First-principles data

Crystal, Space group, System, Method, Calculated E_gap [eV]
CuAu-ordered GaAlAs2, P-4m2, "+3% uniaxial strain along [100], other dimensions held", r²SCAN+D4, 1.17